{"compound": "cubic Y2O3", "space_group": "Ia-3", "system": "B on O's site, in the growth that favours it most, with chemical potentials relative to the elements of -0.95 eV for B and -6.46 eV for O", "method": "r2SCAN with HSE06 band edges", "remark": "not checked against measurements", "formation energy with Fermi level at valence band top (charge +3) [eV]": -8.02, "formation energy with Fermi level at valence band top (charge +2) [eV]": -4.53, "formation energy with Fermi level at valence band top (charge +1) [eV]": -0.33, "formation energy with Fermi level at valence band top (charge 0) [eV]": 3.73, "formation energy with Fermi level at valence band top (charge -1) [eV]": 8.15, "formation energy with Fermi level at valence band top (charge -2) [eV]": 13.37}
{"compound": "tetragonal P42/nmc HfO₂ with Er substituting 6.25% of the cation sites and charge-compensating vacancies on 1.56% of the O sites", "system": "Hf₃₀Er₂O₆₃ SQS supercell, one configuration, matched to the polar phase's (111) plane at +2% biaxial strain, own lowest-energy orientation", "method": "r2SCAN+rVV10", "remark": "this method missed its lab check; the tetragonal cell is distorted, and is tetragonal only on average", "mean static permittivity (at fixed strain)": 27.4, "static permittivity normal to the film (at fixed strain, with its fourfold axis at about 55° to the film's normal)": 24.0, "lowest principal static permittivity (at fixed strain)": 19.2, "middle principal static permittivity (at fixed strain)": 28.2, "highest principal static permittivity (at fixed strain)": 35.0}